Task: estimate the HSE06 on r2SCAN geometries result for an O atom (bonded to 2 Ga and 1 Zn at 1.83 to 2.00 Å) in InGaZnO$_{4}$ (amorphous, low density, 4.75 g/cm³) (quenched structure 3, no defects) (remark: such values missed their lab check; a learned potential made the glass).
Answer: ¹⁷O quadrupolar coupling constant C_Q 5.99 MHz

Task: estimate the r2SCAN on HSE06 geometries result for the H-F pair ($\mathrm{H_{i}}$–$\mathrm{F_{i}}$) in quartz (SiO$_{2}$) in P3$_{2}$21, trigonal (charge -1, spin 1/2, about C1 symmetry, nucleus: F with 1 Si at 1.70 Å, part of the defect, 2.55 Å from the atom with the most spin) (remark: this charge is never the stable one; in a test radical the isotropic part was over 25% off the all-electron value).
Answer: isotropic ¹⁹F hyperfine coupling constant 13.2 MHz and anisotropic hf coupling A$_{aniso}$ of ¹⁹F (A∥ = A$_{iso}$ + 2A_aniso) 23.4 MHz